Simulation summary

crystal; space group; system; method; remark; result
fourth transition state in the aqueous cleavage of the Ge-Sn bond of Ge(OH)3-SnH3 (a cluster model of GeSn) by HF2⁻; -; "3 further explicit waters, etchant at 1 mol/L, associative path; at this point: 2 H transfers"; ωB97M-V/SMD//B3LYP-D4; -; "intrinsic atomic orbital (IAO) charge on the Ge center 1.80 e; IAO atomic charge on the departing Sn atom 0.13 e"
wurtzite AlN; P63mc; B on N's site; r²SCAN; this charge state isn't settled; "QTAIM charge of the B atom with the defect in the +4 charge state 0.76 e; QTAIM charge of the B atom with the defect in the +3 charge state 0.18 e; QTAIM charge of the B atom with the defect in the +1 charge state -1.80 e; QTAIM charge of the B atom with the defect in the 0 charge state -2.38 e; QTAIM charge of the B atom with the defect in the -1 charge state -2.95 e; QTAIM charge of the B atom with the defect in the -2 charge state -3.55 e"
ZrO2 (polar orthorhombic, No. 29) doped with Al and V on 9.38% and 9.38% of the cation sites respectively; -; stress-free, one quasi-random Zr26Al3V3O64 cell, single domain, axis 1 the long one and 3 along the polarization as counted from fluorite; GGA-PBEsol; "not checked against measurements; functionals disagree widely"; piezoelectric constant e33 -0.21 C m⁻²
a-InGaZnO4 (cooling rate 270 K/ps); -; "In atom (neighbours O at 2.11, 2.19, 2.21, 2.23 and 2.41 Å; H at 1.76 Å; nearest metal Ga at 3.01 Å; 1.76 Å from the defect) at interstitial H (charge -1; as H on metal; nearest metals In at 1.8 Å, In at 2.8 Å, Zn at 3.1 Å, Ga at 3.1 Å and Zn at 3.3 Å)"; HSE06 ΔSCF on r²SCAN geometries; "not checked against measurements; a learned potential made the glass; usually not the lowest form at this charge; without the cell's charged background, about 0.2 eV higher per unit of positive charge"; In 3d binding energy relative to the average for indium in the defect-free film -0.71 eV
amorphous Al2O3 with 7.2 F per nm²; -; "surface Al atom (bonded to F and 3 O; 1.6 Å below the adsorbate-free surface's top heavy atom) beside intact adsorbed AlCl3, coverage 0.90 per nm²"; HSE06 ΔSCF on r²SCAN+rVV10 geometries; "its lab check passed, but had no case like this; one small patch, and a learned potential made the glass; the surface is metastable, as it has a lower form; its calibration, in a metal, may not carry over; a bond of the surface opens"; binding energy Eb of the aluminum 2p3/2 level with respect to the vacuum level of the surface without adsorbates (calibrated to one measured line) 81.03 eV
Cl2 adsorbed on α-cristobalite SiO2(101) with 4.9 Si-CH3 per nm²; -; coverage 0.61 per nm², reacted: split into CH3Cl (with CH3 from the surface, unbound) and Cl (on Si), 1 Cl-Cl bond opened; ωB97M-V//r²SCAN+rVV10; "not checked against measurements; other products may be lower"; adsorption energy of the reacted state relative to the gas-phase molecule (negative if exothermic) -2.37 eV
bare (111)-oriented rhodium surface; -; "surface Rh atom (bonded to 9 Rh, and to Br of the adsorbate; level with the adsorbate-free surface's top heavy atom; one of 3 alike) beside reacted HBr (split into Br (on Rh) and H (on Rh)), coverage 1.01 per nm²"; r²SCAN ΔSCF on r²SCAN+rVV10 geometries; other products may be lower; "Rh 3d5/2 BE (vs. EF, one-point calibration to experiment) 306.88 eV; ΔBE(Rh 3d5/2) vs. the substrate peak -0.34 eV; ΔBE_initial(Rh 3d5/2) vs. substrate peak -0.41 eV; final-state contribution to the Rh 3d5/2 core-level shift relative to the substrate peak 0.07 eV"
SiF2 on Si-terminated tetragonal WSi2(112); -; -; rev-vdW-DF2; this method missed its lab check on binding energies; "harmonic Gibbs free energy of adsorption at 10 Pa and 200 °C -0.53 eV; harmonic Gibbs free energy of adsorption at 10 Pa and 300 °C -0.27 eV; harmonic Gibbs free energy of adsorption at 10 Pa and 400 °C -0.02 eV"
gaseous Cu(O2CH)⁻; -; doublet, rearranged, anion of: (formato)copper; ωB97X-D3(BJ); -; Cu-O distance (min.) 1.971 Å
amorphous HfO2 surface with an OH density of 6.7 nm⁻²; -; p-toluidine adsorbed, 1.19 nm² cell, gas at 10 Pa; transition-state theory on optB88-vdW//r²SCAN+rVV10; "not checked against measurements; one patch of a glass that a learned potential made"; log10 of the equilibrium fractional coverage by the intact molecule at 250 °C, ignoring reactions -0.6
polar orthorhombic (Pca21) ZrO2 with La on 6.25% of the cation sites and compensating vacancies on 1.56% of the O sites; -; (001) film at -3% biaxial strain, one quasi-random Zr30La2O63 cell; r²SCAN+rVV10; -; "ECN of La 6.8; average bond length of La 2.399 Å; ECN of Zr 6.6; average bond length of Zr 2.122 Å; ECN of O 3.3; average bond length of O 2.124 Å"
Si0.5Ge0.5(100)(2×1) at 1 ML H coverage (one H on each dimer atom); -; reaction Ge-H* + SiH2Cl2 → Ge-SiH2Cl* + HCl, 1.22 nm² cell, gas at 10 Pa; transition-state theory on r²SCAN+rVV10; "this method missed its lab check on sticking probabilities; one random arrangement of the alloy; with estimated vibrations"; "log10 of the forward prefactor in s⁻¹ at 250 °C, with the adsorbed state as the initial state 12.3; log10 of the forward rate constant from the adsorbed state (s⁻¹) at 250 °C -3.6"
reaction SiCl* + H* → HCl* + Si* on Si-terminated tetragonal MoSi2(112) precovered with 14.5 O per nm²; -; 1.24 nm² cell; harmonic transition-state theory on rev-vdW-DF2; "this method missed its lab check on clean surfaces' barriers; the surface itself rearranges; the layer rearranges into a higher form than its reference, and a lower one may exist; the layer has a lower arrangement that the search missed; the barrier may be too high, as the path starts above the reactants' lowest state; may include a further rebuilding of the surface"; "log10 k_fwd (s⁻¹ per site, unit coverages) at 200 °C -24.1; log10 k_fwd (s⁻¹ per site, unit coverages) at 300 °C -17.6; log10 k_fwd (s⁻¹ per site, unit coverages) at 400 °C -13.0; log10 of the reverse reaction rate per site in s⁻¹ at unit coverages and 300 °C 3.7"
the gas-phase reaction MoI3 → MoI2 + I; -; -; a collision-limit estimate on r²SCAN-D4//PBE0-D3(BJ); not checked against measurements; "log10 of an upper bound on the high-pressure rate constant in s⁻¹ at 200 °C -11.3; log10 of an upper bound on the high-pressure rate constant in s⁻¹ at 300 °C -6.3; log10 of an upper bound on the high-pressure rate constant in s⁻¹ at 400 °C -2.9"
hexagonal YPd2Al; P6_3/mmc; r2SCAN structure; PBEsol + Boltzmann transport with a constant mean free path; "the same calculation in r2SCAN missed its lab check; the mean Hall coefficient's sign depends on the scattering that is assumed"; "weak-field ordinary Hall coefficient at 295 K with the magnetic field along the a axis -0.990 ×10⁻¹⁰ m³/C; ordinary part of the weak-field Hall coefficient at 295 K for H//c (RH < 0 if electron-like) -0.266 ×10⁻¹⁰ m³/C; directionally averaged low-field Hall coefficient R0 at T = 295 K -0.749 ×10⁻¹⁰ m³/C"
polar orthorhombic (Pca21) ZrO2 with Sm on 6.25% of the cation sites and compensating vacancies on 1.56% of the O sites; -; stress-free, one quasi-random Zr30Sm2O63 cell, lowest unconstrained path found for polarization reversal in 32 formula units; DFT-LDA; not checked against measurements; polarisation switching barrier 24.4 meV per formula unit
Σ5 (210)[001] symmetric tilt grain boundary in rock-salt ZrN; -; -; GGA-PBEsol; not checked against measurements; GBE (grain boundary energy) 2.121 J/m2
clean (111) surface of CuO; -; reaction Cu* + SiCl4(g) → [1 Si in Cu's place, with 2 Cl adsorbed]* + CuCl2(g) at a top Cu atom (originally bonded to 3 O), 1.39 nm² cell; RPBE//r²SCAN+rVV10; "not checked against measurements; another spin state is close in energy; electrons also move or pair; its electronic state is in doubt; r2SCAN+rVV10 distorts this crystal's cell"; reaction energy of the conversion -1.37 eV
wurtzite GaN; P63mc; Fe on Ga's site next to interstitial H, charge +1, spin 5/2, about C3v symmetry, nucleus: H with 1 N at 1.01 Å and 1 Fe at 2.04 Å, part of the defect, 2.04 Å from the atom with the most spin; HSE; -; "A_iso(¹H) -2.18 MHz; electron–nuclear dipolar coupling A_dip of ¹H (A∥ = A_iso + 2A_dip) 8.77 MHz; local spin population from Voronoi analysis 0.032 electrons; s-orbital spin population in the atom's PAW sphere -0.003 electrons; p-projected spin magnetization within the atom's PAW sphere 0.004 electrons"
subsurface interstitial H under the Al/Ni-terminated NiAl(110) surface; -; the most weakly bound atom of an adsorbed layer of 10.0 H atoms/nm² (7 per cell), with the others left on the surface, most stable site 2.15 to 4.3 Å deep; rev-vdW-DF2; -; "lowest of three vibrational eigenfrequencies with only the H atom free to move 643 cm^-1; wavenumber ν̃ of the second highest of three localised hydrogen vibrations in a static lattice 650 cm^-1; highest of the three vibrational frequencies of H (host atoms fixed) 1587 cm^-1"
amorphous oxide with a metal composition of In:Ga:Zn = 1:1:2; -; Zn atom (bonded to 4 O at 1.91 to 2.12 Å), defect-free, quenched sample 3; r²SCAN with semicore states; "such values missed their lab check; a learned potential made the glass; the sign means little, as η is near 1"; QCC C_Q for Zn-67 -17.3 MHz
Sb at an Ni site in a-Zr61Ni39; -; mean over sites; PBEsol on r²SCAN geometries; "not checked against measurements; a learned potential made the glass; some hops end in hardly any well; only 2 sites gave a value; sites were chosen for an easy hop of the host's atom"; Em into a neighbouring V_Ni 0.11 eV
zircon-type ZrSiO4; -; interstitial magnesium atom (Mg_i), in the lowest form on its migration path; r²SCAN; not checked against measurements; "minimum principal component of the elastic dipole tensor, charge state +2, Fermi level at the valence band maximum (positive for expansion) 5.5 eV; intermediate principal component of the defect elastic dipole in charge state +2, Fermi energy at the valence-band maximum, positive for a defect that expands the host 9.9 eV; highest principal component of the elastic dipole tensor, P_max (charge state +2, Fermi level at the valence band maximum, positive for expansion of the host) 17.8 eV"
gaseous GaF2(OH); -; name: difluoro(hydroxo)gallium; ωB97X-D3(BJ); -; "zero-point energy correction 0.488 eV; minimum harmonic frequency ω_min 174 cm^-1; maximum harmonic vibrational wavenumber 3896 cm^-1"